First-principles data

We ran r2SCAN + a Boltzmann size-effect model on Pd2B (Pnnm) (single-crystalline, (011) top surface, I ∥ [100], specularity parameter p = 0 at all surfaces) (remark: not checked against measurements; its bulk resistivity comes from a calculation that missed its lab check) and found that its 295 K resistivity of a 5 nm-thick film is 20.5 micro-ohm cm, its 295 K resistivity of a 10 nm-thick film is 15.2 micro-ohm cm and its 295 K resistivity of a 20 nm-thick film is 12.4 micro-ohm cm.
When ScCo2Si2 (I4/mmm) (single-crystalline, (110) top surface, I ∥ [1-10], specularity parameter p = 0 at all surfaces) is calculated with r2SCAN + a Boltzmann size-effect model (remark: not checked against measurements; its bulk resistivity comes from a calculation that missed its lab check), the 295 K resistivity of a 5 nm-thick film is 31.6 micro-ohm cm, the 295 K resistivity of a 10 nm-thick film is 25.3 micro-ohm cm and the 295 K resistivity of a 20 nm-thick film is 21.9 micro-ohm cm.
We ran r2SCAN + a Boltzmann size-effect model on Nb2SnC MAX phase (single-crystalline, specularity parameter p = 0, average over crystal orientations) (remark: not checked against measurements; its bulk resistivity comes from a calculation that missed its lab check) and found that its 295 K resistivity of a 5 nm-thick film is 32.1 micro-ohm cm, its 295 K resistivity of a 10 nm-thick film is 25.7 micro-ohm cm, its 295 K resistivity of a 20 nm-thick film is 22.4 micro-ohm cm and its 295 K resistivity of a 50 nm-thick film is 20.6 micro-ohm cm.
When LuNi2Ge2 (I4/mmm) ((101) single crystal, in-plane transport perpendicular to [010], fully diffuse surface scattering (p = 0)) is calculated with r2SCAN + a Boltzmann size-effect model (remark: not checked against measurements; its bulk resistivity comes from a calculation that missed its lab check), the 295 K resistivity of a 5 nm-thick film is 26.6 micro-ohm cm, the 295 K resistivity of a 10 nm-thick film is 22.0 micro-ohm cm and the 295 K resistivity of a 20 nm-thick film is 19.8 micro-ohm cm.
When MnP-type PdSi (Pnma) ((001) top surface, current along [010], single crystal with fully diffuse surfaces) is calculated with r2SCAN + a Boltzmann size-effect model (remark: not checked against measurements; its bulk resistivity comes from a calculation that missed its lab check), the 295 K resistivity of a 5 nm-thick film is 31.0 micro-ohm cm, the 295 K resistivity of a 10 nm-thick film is 24.1 micro-ohm cm and the 295 K resistivity of a 20 nm-thick film is 20.4 micro-ohm cm.
We ran r2SCAN with spin–orbit coupling + a Boltzmann size-effect model on NbS (P-6m2) (single-crystalline, specularity parameter p = 0, average over crystal orientations) (remark: not checked against measurements; its bulk resistivity comes from a calculation that missed its lab check) and found that its 295 K resistivity of a 5 nm-thick film is 28.3 micro-ohm cm, its 295 K resistivity of a 10 nm-thick film is 23.9 micro-ohm cm, its 295 K resistivity of a 20 nm-thick film is 21.8 micro-ohm cm and its 295 K resistivity of a 50 nm-thick film is 20.6 micro-ohm cm.
We ran r2SCAN + a Boltzmann size-effect model on AuCu3-type YIn3 (Pm-3m) (single-crystalline, specularity parameter p = 0, average over crystal orientations) (remark: not checked against measurements; its bulk resistivity comes from a calculation that missed its lab check) and found that its 295 K resistivity of a 5 nm-thick film is 24.3 micro-ohm cm, its 295 K resistivity of a 10 nm-thick film is 18.9 micro-ohm cm, its 295 K resistivity of a 20 nm-thick film is 16.0 micro-ohm cm and its 295 K resistivity of a 50 nm-thick film is 14.3 micro-ohm cm.
We ran PBEsol + a Boltzmann size-effect model on Pt2Si (I4/mmm) (single-crystalline, specularity parameter p = 0, average over crystal orientations) (remark: not checked against measurements; its bulk resistivity comes from a calculation that missed its lab check) and found that its 295 K resistivity of a 5 nm-thick film is 16.7 micro-ohm cm, its 295 K resistivity of a 10 nm-thick film is 11.1 micro-ohm cm, its 295 K resistivity of a 20 nm-thick film is 7.86 micro-ohm cm and its 295 K resistivity of a 50 nm-thick film is 5.71 micro-ohm cm.
When Nb2B3 (Cmcm) (single-crystalline, (011) top surface, I ∥ [100], specularity parameter p = 0 at all surfaces) is calculated with r2SCAN + a Boltzmann size-effect model (remark: not checked against measurements; its bulk resistivity comes from a calculation that missed its lab check), the 295 K resistivity of a 5 nm-thick film is 27.1 micro-ohm cm, the 295 K resistivity of a 10 nm-thick film is 19.5 micro-ohm cm and the 295 K resistivity of a 20 nm-thick film is 15.4 micro-ohm cm.
When YNi4Si (Cmmm) (top-surface normal (101), J ∥ [10-1], single crystal, p = 0, b > a setting) is calculated with r2SCAN + a Boltzmann size-effect model (remark: not checked against measurements; its bulk resistivity comes from a calculation that missed its lab check), the 295 K resistivity of a 5 nm-thick film is 30.6 micro-ohm cm, the 295 K resistivity of a 10 nm-thick film is 23.9 micro-ohm cm and the 295 K resistivity of a 20 nm-thick film is 20.5 micro-ohm cm.
When hexagonal ReB2 ((10-10) single crystal, in-plane transport perpendicular to [-12-10], fully diffuse surface scattering (p = 0)) is calculated with r2SCAN + a Boltzmann size-effect model (remark: not checked against measurements; its bulk resistivity comes from a calculation that missed its lab check), the 295 K resistivity of a 5 nm-thick film is 5.04 micro-ohm cm, the 295 K resistivity of a 10 nm-thick film is 3.98 micro-ohm cm and the 295 K resistivity of a 20 nm-thick film is 3.41 micro-ohm cm.
When half-Heusler MgPdSb (F-43m) (averaged over orientations, single crystal with fully diffuse surfaces) is calculated with r2SCAN with spin–orbit coupling + a Boltzmann size-effect model (remark: not checked against measurements; its bulk resistivity comes from a calculation that missed its lab check), the 295 K resistivity of a 5 nm-thick film is 22.3 micro-ohm cm, the 295 K resistivity of a 10 nm-thick film is 16.7 micro-ohm cm, the 295 K resistivity of a 20 nm-thick film is 13.7 micro-ohm cm and the 295 K resistivity of a 50 nm-thick film is 12.0 micro-ohm cm.